Computed values

Task: estimate the GGA-PBE result for Nb2Ba3S8 (R-3m).
Answer: formation energy from the elements -1.53 eV atom⁻¹

Task: estimate the GGA-PBE result for Ga3Ir2Mg3 (P-6m2).
Answer: formation energy from the elements -0.42 eV atom⁻¹

Q: What does GGA-PBE give for Al2KS2I3 (P-1) (non-spin-polarized)?
A: The formation energy from the elements is -1.05 eV atom⁻¹.

Q: What does r²SCAN+U give for WVFeO7 (R3)?
A: The formation energy from the elements is -2.07 eV atom⁻¹.